Computed values

1. InClBr₂ (P1, no. 1), tellurium at the chlorine position (site 2 of 2), 1 out of 8: r2SCAN+D4 total spin magnetic moment of the cell 1 μ_B, maximum local spin moment 0.602 μ_B
2. Sr6MgAg (I4/mmm), (100) surface, 5.7 Å film: BLYP (remark: doubtful) N(E) within ~0.2 eV of EF 0.809 states/eV per atom
3. Zr₈Ga₂BC (P422, no. 89): DFT (r2SCAN) E_form -0.41 eV/atom
4. Rh3Al (P4/mbm), Co substituting for Rh (12-fold site), 1 in 24: DFT (r2SCAN) a-axis lattice constant 5.203 Å, lattice constant c 4.030 Å, mean dopant–neighbour distance over the 12 closest atoms 2.689 Å, volumetric strain based on volume per atom -0.260 %
5. (101)-oriented Nb₂Rh surface (I4/mcm, no. 140), 4.0 Å slab: hybrid DFT (HSE06) (remark: doubtful: it includes the strain energy of another functional's geometry) surface energy per unit area 2.40 J/m^2
6. Li₂PtBr₆ (P-31m, no. 162): MACE-MPA-0+D3(BJ) (machine-learned potential) elastic constant C44 0.71 GPa, Poisson's ratio (Voigt–Reuss–Hill average) 0.334
7. CsAuCdSe₂ (C2/m, no. 12), neutral cadmium vacancy, supercell size: 30 atoms: r2SCAN+D4 (remark: doubtful: the moment doesn't fit the electron count, so bands are partly filled on this k-mesh) total spin magnetic moment of the cell 1.411 μ_B, maximum local spin moment 0.216 μ_B
8. Pt₃CuAl₆ (P3m1, no. 156), neutral boron at an interstitial site, supercell size: 40 atoms: r2SCAN-L N(E) within ~0.4 eV of EF 0.189 states/eV per atom
9. SrMg₄La (F-43m, no. 216), neutral native magnesium interstitial, supercell size: 24 atoms: DFT-PBEsol N(E) within ~0.4 eV of EF 0.809 states/eV per atom
10. (010)-oriented Y₆GaTe₅ surface (C2/m, no. 12), 19.2 Å slab: DFT (LDA) N(E) within ~0.2 eV of EF 0.568 states/eV per atom
11. MnB2 (P6/mmm), neutral B vacancy, 24-atom cell, Mn-rich: DFT-PBEsol ΔEf 0.12 eV
12. Sr₂NiCu, (10-10) slab, ~7 Å thick, indexed on the ordered crystal's axes, outermost Cu replaced by Ag: DFT (LDA) electron work function 3.08 eV
13. (100)-oriented ZrV₂B₂ surface (I4/mmm, no. 139), 5.1 Å slab: DFT-PBEsol theoretical energy band gap 0.00 eV
14. In₂GaPSb₂ (P3m1, no. 156): MN15 theoretical width of the largest electronic gap close to EF 0.442 eV, theoretical energy gap between occupied and unoccupied states 0.442 eV
15. (100)-oriented V₈N surface (P4₂/mnm, no. 136), 17.2 Å slab: HISS electron work function 4.81 eV
16. (001)-oriented TiIrGe surface (Pnma, no. 62), 7.3 Å slab: mBEEF electron work function 4.27 eV
17. RhSn2 (Fm-3m): MACE-MPA-0 (machine-learned potential) B0 86 GPa
18. V3SiGe5 (C2): PBEsol+DMFT largest lasting magnetic moment of any d shell in the paramagnetic regime 0.288 μ_B, maximum instantaneous local moment of a d shell 1.895 μ_B, quasiparticle mass enhancement 1.283
19. Rb2Sb2Al2O7 (P-3m1), H substituting for O (5-fold site), 1 in 14: hybrid DFT (HSE06) a-axis lattice constant 5.716 Å, lattice constant c 8.386 Å, mean dopant–neighbour distance over the 2 closest atoms 2.178 Å, volumetric strain based on volume per atom -0.795 %
20. Zr₃Se (I-4, no. 82): PET-OMat-S (machine-learned potential) cell volume per atom 20.8 Å3/atom
21. WIr₈ (I4/mmm, no. 139): vdW-DF3-opt1 (remark: doubtful: it includes the strain energy of another functional's geometry) E_form -0.16 eV/atom
22. Ca₂MnBiO₆ (C2/m, no. 12): DFT (r2SCAN) E_form -2.26 eV/atom
23. (010)-oriented ordered Bi₂S₂.₅Se₀.₅ surface (C2/m, no. 12), 6.1 Å slab: DFT (r2SCAN) electron affinity χ 4.55 eV
24. (101)-oriented indium bismuthide surface (P4/nmm, no. 129), 10.4 Å slab: hybrid DFT (HSE06) electron work function 4.01 eV